Computed values

compound, space group, theory, bulk modulus [GPa]
rhombohedral Nb6Tc7Al, "R-3, No. 148", DFT-r2SCAN, 244
rhombohedral LiCa3AlAs2S2, "R3m, No. 160", r²SCAN+rVV10, 60
orthorhombic BaCuInS3, "Pmn2_1, No. 31", r²SCAN+rVV10, 43
monoclinic Au3Ge2P4, "C2/c, No. 15", DFT-r2SCAN, 89
cubic Zr2RuSb2, "F-43m, No. 216", DFT-r2SCAN, 111
orthorhombic Al5O3N3, "Pmm2, No. 25", DFT-r2SCAN, 134
rhombohedral Mg3WO6, "R-3, No. 148", DFT-r2SCAN, 146
hexagonal YFe3GaB, "P6/mmm, No. 191", DFT-r2SCAN, 130
tetragonal Ta2RuAu, "P4/nmm, No. 129", DFT-PBEsol, 227
orthorhombic Cr2VBO6, "Pnma, No. 62", DFT-r2SCAN, 215
hexagonal Tb3NiAlO7, "P6_3, No. 173", r²SCAN+U, 129
tetragonal Sr3Mg2RuO3, "P4/nmm, No. 129", DFT-r2SCAN, 92
MgAl2Ta2WN6, Cmcm, DFT-r2SCAN, 307
tetragonal SrLa3Sb2, "P4/nmm, No. 129", r²SCAN+rVV10, 46
monoclinic Li2ZnGaAlS5, "P2_1, No. 4", r²SCAN+rVV10, 56
Fe4BAs2, I4/mcm, DFT-r2SCAN, 121